Calculated properties

[HSE06 hybrid DFT] Ba4N2HBr (R-3m), (11-20) surface, 8.0 Å film: ionization energy = 2.66 eV